DFT results

When arsenic substituting for selenium (As$_{\mathrm{Se}}$) in ordered Mg$_{0.25}$Zn$_{0.75}$Se (P$\bar{4}$3m) (alloy with an ordered atomic arrangement) is calculated with r2SCAN meta-GGA (remark: this charge state isn't settled), the r$_{min}$(As–Zn), charge state q = +1 is 2.41 Å and the arsenic displacement from the lattice site in the +1 charge state is 0.74 Å.